First-principles data

When the gas-phase dissociation RhMeCl → RhCl + CH3 is calculated with ωB97M-V//ωB97X-D3(BJ) (remark: not checked against measurements), the bond dissociation energy at 0 K is 2.06 eV.
When the step from cyclo[C(CH2CH3)CH(O)CHCHCHCH]* and O* (initial state) to cyclo[C(CH2CH2)CH(O)CHCHCHCH]* and OH* (final state) on the Ru(10-15) facet is calculated with harmonic transition-state theory on r²SCAN+rVV10//rev-vdW-DF2 (remark: the same calculation in rev-vdW-DF2 missed its lab check on barriers), the log₁₀(k_1/s⁻¹), forward step, per site with θ = 1 for each adsorbed reactant, T = 200 °C is -4.4, the log₁₀(k_1/s⁻¹), forward step, per site with θ = 1 for each adsorbed reactant, T = 300 °C is -1.4, the log₁₀(k_1/s⁻¹), forward step, per site with θ = 1 for each adsorbed reactant, T = 400 °C is 0.6 and the log10 of the backward rate constant in site⁻¹ s⁻¹ at 300 °C and unit coverages is -1.3.
When the reaction aniline → NHPh* + H* (by N-H scission) on clean W(110) (1.13 nm² cell, gas at 10 Pa) is calculated with transition-state theory on rev-vdW-DF2//r²SCAN+rVV10 (remark: this method missed its lab check on sticking probabilities; assumes that the H is carried off), the common logarithm of the net per-site reaction rate in s⁻¹ at 150 °C, competition from other reactions ignored is 4.3, the common logarithm of the net per-site reaction rate in s⁻¹ at 250 °C, competition from other reactions ignored is 4.4, the common logarithm of the net per-site reaction rate in s⁻¹ at 350 °C, competition from other reactions ignored is 4.3 and the common logarithm of the net per-site reaction rate in s⁻¹ at 450 °C, competition from other reactions ignored is 4.3.
We ran B2GP-PLYP-D3(BJ)//ωB97X-D3(BJ) on gaseous SiH2Br2 (name: dibromosilane) and found that its ionization energy without geometry relaxation is 10.75 eV and its adiabatic IE is 10.28 eV.
We ran r²SCAN-D4//ωB97X-D3(BJ) on RhBr(CO)(g) dissociating to RhBr(g) and CO(g) (remark: not checked against measurements) and found that its bond dissociation energy at 0 K is 2.28 eV.
When the gas-phase dissociative ionization e⁻ + Cu(hfac) → Cu + hfac⁺ (rearranged) + 2 e⁻ (hfac: hexafluoroacetylacetonato) is calculated with B2GP-PLYP-D3(BJ)//ωB97X-D3(BJ) (remark: not checked against measurements), the thermochemical threshold at 0 K is 13.90 eV.
We ran RPBE//rev-vdW-DF2 on COOH adsorbed on Si-terminated hexagonal MoSi2(10-11) (remark: the same calculation in rev-vdW-DF2 missed its lab check; the surface itself rearranges) and found that its formation energy (gas-phase references: H2O, CH4, H2) is 2.11 eV.
When the gas-phase reaction Al(dmap)Cl2 → Al(CH3)Cl2 + CH3N(CH3)CH2CHO (dmap: 1-dimethylamino-2-propoxide) is calculated with ωB97M-V//PBE0-D3(BJ) (remark: not checked against measurements), the ΔH_298K of reaction is 299.3 kJ mol⁻¹.
When the reaction P-O + H2 → P-H + H-O of one molecule with one P-O bond in BPSG with an atomic ratio B:P:Si = 3:2:14 (modeled as Si28B6P4O75) (mean over 3 typical bonds) is calculated with PBE0-D3(BJ) on r²SCAN+rVV10 geometries (remark: barely checked against measurements; the glass is a bond-switching model; probably about 0.2 eV too low, to judge by coupled cluster on molecules; the H passes by way of another atom; at some sites a higher saddle may lie on the way), the barrier height ΔE‡ relative to the infinitely separated molecule and glass is 2.12 eV and the E_TS − E(lowest state of the molecule beside the bond) is 2.12 eV.
When the etch step (*O)3Si(CH3) + HF(g) → (*O)3SiF + CH4(g) (HF replacing CH3) on α-cristobalite SiO2(101) with 4.9 Si-CH3 per nm² (1.63 nm² cell) is calculated with RPBE//r²SCAN+rVV10 (remark: r2SCAN+rVV10 missed its lab check on barriers), the E(TS) − E(adsorbed state) is 2.08 eV, the energy of the transition state relative to the isolated reactants is 1.88 eV and the reverse barrier from the adsorbed products is 3.49 eV.
We ran harmonic transition-state theory on optB88-vdW//rev-vdW-DF2 on the reaction CH3C(CH)CH* → CH3CCH* + CH* on Al/Ir-terminated IrAl(110) (remark: the same calculation in rev-vdW-DF2 missed its lab check on barriers) and found that its lg(k_fwd/s⁻¹) at 200 °C is -2.0, its lg(k_fwd/s⁻¹) at 300 °C is 0.4, its lg(k_fwd/s⁻¹) at 400 °C is 2.1 and its log10 of the backward rate constant in site⁻¹ s⁻¹ at 300 °C and unit coverages is 1.9.
We ran r²SCAN+rVV10//rev-vdW-DF2 on the reaction W((CH3)3CN)2(CH3NCH2)(N(CH3)2)* → W((CH3)3CN)2(N(CH3)2)* + CH3NCH2* on Si-terminated tetragonal WSi2(112) (remark: this method puts whole depositions too far uphill; the surface itself rearranges) and found that its reaction energy with each species adsorbed separately is -0.84 eV.